With DFT-LDA, we obtain for PbSi6Sn (R3m, no. 160) an average volume per atom of 23 Å³/atom.